Simulation summary

| compound | space group | functional | CBM effective mass [mₑ] |
|---|---|---|---|
| Li5PSe | P4/mmm | HSE06 | 0.44 |